## Sn2O3 [P21/c], -1.5% biaxial strain in the (001) plane
r2SCAN+D3(BJ) results
energy relative to the unstrained cell: 4.427 meV/atom
mean in-plane stress, positive in tension: -3.457 GPa

## ScInGaN₃ [#156], -0.75% [0001] uniaxial strain
PBEsol results
energy relative to the unstrained cell: 0.718 meV/atom
uniaxial stress, positive in tension: -2.678 GPa

## Sc₃Pd₂Ni [#123], -3% strain along [110], no Poisson relaxation
optB88-vdW results
remark: doubtful
energy relative to the unstrained cell: 8.376 meV/atom

## MoPt2-type VNi₂, (010) plane strained biaxially by -1.6%
MACE-MPA-0 (machine-learned potential) results
energy relative to the unstrained cell: 4.054 meV/atom
mean in-plane stress, positive in tension: -3.656 GPa

## Pb₂CdSnTe₄ [#160], +2% strain along [0001], no Poisson relaxation
SevenNet-l3i5 (machine-learned potential) results
energy relative to the unstrained cell: 2.302 meV/atom
uniaxial stress, positive in tension: 1.094 GPa

## A-type Y2O3 [P-3m1], +1.6% biaxial strain in the (0001) plane
mBEEF results
energy relative to the unstrained cell: 6.088 meV/atom
mean in-plane stress, positive in tension: 4.461 GPa

## ZrSn₂S₂Se₄ [#156], +2.4% [0001] uniaxial strain
r2SCAN+D3(BJ) results
energy relative to the unstrained cell: 1.165 meV/atom
uniaxial stress, positive in tension: 0.597 GPa

## MgWRh₂ [#123], (100) plane strained biaxially by +4.5%
PET-OMAD-S (machine-learned potential) results
energy relative to the unstrained cell: 56.54 meV/atom
mean in-plane stress, positive in tension: 12.56 GPa

## magnesium cyanamide (MgCN₂) [#194], under +6.75% shear between [1-100] and [0001]
MACE-MPA-0 (machine-learned potential) results
energy relative to the unstrained cell: 2.143 meV/atom
shear stress: 1.059 GPa

## InGa₃P₂Sb₂ [#160], under +1.5% shear between [11-20] and [1-100]
LDA results
energy relative to the unstrained cell: 0.654 meV/atom
shear stress: 0.558 GPa

## NaCuC₂ [#123], +1% [100] uniaxial strain
r2SCAN+D4 results
energy relative to the unstrained cell: 0.220 meV/atom
uniaxial stress, positive in tension: 0.417 GPa

## MgSc₂Pd₃ [#123], +1.2% [110] uniaxial strain
mBEEF results
energy relative to the unstrained cell: 1.049 meV/atom
uniaxial stress, positive in tension: 1.723 GPa

## chalcopyrite cadmium germanium phosphide, (001) plane strained biaxially by +0.5%
PET-OMat-S (machine-learned potential) results
energy relative to the unstrained cell: 0.354 meV/atom
mean in-plane stress, positive in tension: 0.467 GPa

## Rb2PbCd2Se4 [C2/m], +2% uniaxial strain along [010]
PET-OMat-S+D3(BJ) (machine-learned potential) results
energy relative to the unstrained cell: 1.569 meV/atom
uniaxial stress, positive in tension: 0.821 GPa

## quaternary Heusler MnCoNiSn, (001) plane strained biaxially by +1%
MACE-MPA-0 (machine-learned potential) results
energy relative to the unstrained cell: 0.922 meV/atom
mean in-plane stress, positive in tension: 1.121 GPa

## SnBi₄S₇ [#164], -1.2% [11-20] uniaxial strain
vdW-DF2 results
energy relative to the unstrained cell: 0.859 meV/atom
uniaxial stress, positive in tension: -0.771 GPa